First-principles data

PBE gives hexagonal germanium oxide (+2% biaxial strain in the (10-10) plane, other dimensions held) a calculated bandgap energy of 3.1 eV. In the lab, unstrained GeO2 (hexagonal, quartz type, P3121) shows a band gap of 6.6 eV.
LDA (VWN) predicts that VSe₂ (vanadium(IV) selenide) (P3̄m1) (+2.25% biaxial strain in the (0001) plane) has a calculated bandgap energy of 0.0 eV.